Calculated properties

C24H20ClNO2Te2 (P-1); rVV10; calculated density: 1.943 g cm⁻³; mean distance to the closest neighbouring atom: 1.212 Å; lattice constant a: 9.063 Å; lattice parameter b: 9.290 Å; c: 14.50 Å; mean distance d_avg of the 2 nearest atoms from the Te site: 2.137 Å